Crystal	Symmetry	Case	Method	Remark	Result
p(2×2)-O/Ir(111) (0.25 ML, fcc hollow)	-	Cl atom (bonded to Si, and to Ir of the surface) of intact adsorbed SiMeCl3, 0.98 nm⁻² coverage	r²SCAN ΔSCF on r²SCAN+rVV10 geometries	its lab check passed, but had no case like this; at best metastable, as a reacted form is lower	core-level Cl 2p3/2 binding energy (from the Fermi level, calibrated to one measured line) 199.55 eV
OH-terminated amorphous SiO$_2$ (4.1 OH nm⁻²)	-	reaction O-H* + SiMe2Cl2 → O-SiMe2Cl* + HCl (first ligand exchange), 1.45 nm² supercell	transition-state theory on RPBE//r²SCAN+rVV10	r2SCAN+rVV10 missed its lab check on barriers; one patch of a glass that a learned potential made	log10 of the rate of crossing the barrier in s⁻¹ (from the gas at 1 Torr, per free site, 100 °C) -19.0; log10 of the rate of crossing the barrier in s⁻¹ (from the gas at 1 Torr, per free site, 200 °C) -14.9; log10 of the rate of crossing the barrier in s⁻¹ (from the gas at 1 Torr, per free site, 300 °C) -12.2; log10 of the rate of crossing the barrier in s⁻¹ (from the gas at 1 Torr, per free site, 400 °C) -10.3
GaAlSb$_2$	P$\bar{4}$m2, #115	point defect Sr$_{Al}$, ordered alloy, under the most favorable growth conditions for the defect, Δμ_Sr = -2.3 eV and Δμ_Al = -0.42 eV relative to the elemental phases	r²SCAN+rVV10 with HSE06 band edges	not converged with the cell's size; not checked against measurements	formation energy with Fermi level at valence band top (charge 0) 3.04 eV; formation energy with Fermi level at valence band top (charge -1) 3.15 eV; formation energy with Fermi level in mid gap 2.60 eV
F-Si(100) surface (2×1, 1 F on each dimer atom)	-	etch step (*Si)2SiF2 + Cl2(g) → (*Si)SiClF2 + *SiCl (Cl2 breaking the Si-Si back bond; once the site has reacted with 1 F2), 1.18 nm² surface cell	RPBE//r²SCAN+rVV10	r2SCAN+rVV10 missed its lab check on barriers; a lower path may exist; for an etchant aimed at that atom, though a free one may go elsewhere	activation barrier (from the adsorbed state) 0.76 eV; transition-state energy (relative to the separated reactants) 0.93 eV; overall barrier (largest rise from any state to a later one) 0.93 eV
PtAl	P213	free-standing 0.73 nm thick (100) film, 6 atomic layers, both faces Al/Pt-terminated and cut 0.92 Å above the next Al/Pt layer, with 4.2 Cl atoms/nm² adsorbed in an ordered layer on the top face, 300 K, current along the more conductive in-plane <100> axis	RPBE on rescaled r²SCAN geometries	not checked against measurements	ballistic conductance per width (Fermi level shifted by -0.2 eV) 3.83 G₀/nm; ballistic conductance per width (Fermi level shifted by -0.1 eV) 3.58 G₀/nm; ballistic conductance per width (Fermi level shifted by +0.1 eV) 4.09 G₀/nm; ballistic conductance per width (Fermi level shifted by +0.2 eV) 4.41 G₀/nm
interstitial O near the a-SiO$_2$/a-InGaZnO$_4$ interface in structure model 2	-	a-InGaZnO$_4$, distance to interface 2 = 4.0 Å, q = +2: bonds to 2 In + 1 Zn, q = -2: bonds to 2 In + 1 Zn	DFT-HSE06	one site in one model; a metastable level; the defect moves or rebonds away from this site; not converged with the cell's size; its depth differs with its charge; this method missed its lab check	transition level above valence band of amorphous InGaZnO4 (-1/-2) 1.48 eV; transition level below conduction band of amorphous InGaZnO4 (-1/-2) 1.15 eV; transition level above valence band of amorphous SiO2 (-1/-2) 2.21 eV; transition level below conduction band of amorphous SiO2 (-1/-2) 5.26 eV
amorphous In-Zn oxide (In:Zn = 1:2)	-	Zn atom (bonded to 4 O at 1.95 to 2.02 Å), defect-free, quenched sample 4	DFT-r2SCAN	such values missed their lab check; a learned potential made the glass	quadrupole coupling C_Q of ⁶⁷Zn -11.4 MHz; field-gradient asymmetry η 0.73
HfO$_2$($\bar{1}$11) (monoclinic, hydroxylated, terminal OH 2.3/nm², bridging OH 2.3/nm²)	-	band of the antisymmetric Ti-Cl stretch of Cl bonded to Hf and Ti (mixed with the antisymmetric Hf-O stretch of OH bonded to two Hf; one mode per cell) at the reacting site after the step O-H* + TiCl4 → O-TiCl3* + HCl, cell area 1.3 nm²	r²SCAN+rVV10	the product may have lower forms	mean length of the stretching bonds 2.332 Å; Cartesian force constant between the bond's two atoms (along the bond) 7.7 eV/Å²